| crystal | space group | system | method | result | experiment |
|---|---|---|---|---|---|
| WPt3 | Pm-3m | - | N12 | lowest zone-center optical phonon frequency (negative if imaginary) 97.52 cm^-1 | - |
| Al3NP2 | No. 44 | under 5 GPa | PBEsol | lowest zone-center optical phonon frequency (negative if imaginary) 124.5 cm^-1 | - |
| Al6P3AsSb2 | No. 156 | uniaxial [0001] strain of -0.5% | r2SCAN | lowest zone-center optical phonon frequency (negative if imaginary) 40.39 cm^-1; mean phonon thermal conductivity κ_ph at a temperature of 300 K 25.91 W m-1 K-1; κ_ph(300 K) perpendicular to the c axis 33.39 W m-1 K-1; isotopically pure lattice thermal conductivity κ_pure at 300 K, averaged over x, y and z 26.11 W m-1 K-1 | - |
| Ti2SnS2Se4 | No. 5 | - | r²SCAN+D3(BJ) | lowest zone-center optical phonon frequency (negative if imaginary) 42.29 cm^-1 | - |
| Al3YO6 | No. 146 | uniaxial [0001] strain of +0.75% | PBEsol | lowest zone-center optical phonon frequency (negative if imaginary) 163.2 cm^-1; ⟨ε_∞⟩ 3.760; long-wavelength refractive index n_∞ averaged over polarisation directions 1.939; extraordinary minus ordinary refractive index -0.037 | - |
| LiAuSrSi2 | No. 119 | - | PET-OMAD-S (machine-learned potential) | lowest zone-center optical phonon frequency (negative if imaginary) 97.60 cm^-1 | - |
| sphalerite ZnSe | - | uniaxial ε_[001] = +3%, ε_⊥ = 0 | r2SCAN | lowest zone-center optical phonon frequency (negative if imaginary) 193.3 cm^-1; ⟨ε_∞⟩ 6.457; long-wavelength refractive index n_∞ averaged over polarisation directions 2.541 | unstrained ZnSe (F-43m): refractive index = 2.42 (at 7000 nm); unstrained ZnSe (cubic, F-43m): electronic permittivity = 5.9 |
| Ga2Al3PAs4 | No. 44 | - | N12 | lowest zone-center optical phonon frequency (negative if imaginary) 59.05 cm^-1 | - |
| AgInSn | Ima2 | - | PBEsol | lowest zone-center optical phonon frequency (negative if imaginary) 45.79 cm^-1; electron-phonon coupling constant λ 0.689; electron mean free path (EMFP) at 300 K 7.233 nm | - |
| AuCo2Fe2Ti | No. 44 | - | EAM (force field) | lowest zone-center optical phonon frequency (negative if imaginary) 66.76 cm^-1 | - |
| Hg3MgSSe2Te | No. 8 | (100) biaxial strain, ε = +2.4% | SevenNet-l3i5+D3(BJ) (machine-learned potential) | lowest zone-center optical phonon frequency (negative if imaginary) 16.92 cm^-1 | - |
| AuNi4 | No. 166 | under 6 GPa | EAM (force field) | lowest zone-center optical phonon frequency (negative if imaginary) 52.12 cm^-1 | - |
| ZrAuZn4 | P6/mmm | - | SevenNet-l3i5 (machine-learned potential) | lowest zone-center optical phonon frequency (negative if imaginary) 52.79 cm^-1 | - |
| GaAlPd2 | No. 123 | - | HSE06 | lowest zone-center optical phonon frequency (negative if imaginary) 80.18 cm^-1 | - |
| InPd4Sr | No. 216 | - | PBEsol | lowest zone-center optical phonon frequency (negative if imaginary) 53.87 cm^-1; electron-phonon coupling constant λ 0.425; electron mean free path (EMFP) at 300 K 5.387 nm | - |
| MgRbAs3O6 | No. 146 | - | MACE-MPA-0 (machine-learned potential) | lowest zone-center optical phonon frequency (negative if imaginary) 48.96 cm^-1 | - |